DFT results

| Formula | Symmetry | Case | Functional | Volume [Å³ per atom] |
|---|---|---|---|---|
| monoclinic As2Ga5InN4 | Cm, No. 8 | -1.5% uniaxial strain along [010] | MACE-MPA-0 (machine-learned potential) | 15.7 |
| Sn2GeSi | Pmm2 | -1% uniaxial strain along [001] | PBE | 28.7 |
| hexagonal NbP2Ta | P-6m2, No. 187 | +1.5% biaxial strain in the (0001) plane | PBEsol | 15.8 |
| tetragonal AlN2Y | P-4m2, No. 115 | - | PBEsol | 13.9 |